Calculated properties

Compound & System & Method & Remark & log10 of the frequency factor for reaction of the adsorbed molecule in s⁻¹ at 250 °C & Decadic logarithm of the rate coefficient in s⁻¹ for reaction out of the adsorbed state at 250 °C \\
\hline
amorphous HfO2 surface bearing 6.7 OH groups per nm² & reaction O-[C5H10F3Si]* + Hf(NMe2)4 → O-Hf(NMe2)3* + [C5H10F3Si]NMe2 (Hf(NMe2)4 = tetrakis(dimethylamido)hafnium) at a full inhibitor layer of (dimethylamino)dimethyl(3,3,3-trifluoropropyl)silane (bound by SiMe2(C2H4CF3)(NMe2) + H* → SiC5H10F3* + C2H7N; 1.7 per nm²), less one molecule per cell,, 1.19 nm² supercell, gas pressure 10 Pa & transition-state theory on r2SCAN+rVV10 & not checked against measurements; an unconfirmed saddle; one patch of a glass that a learned potential made; with estimated vibrations & 7.5 & -6.7 \\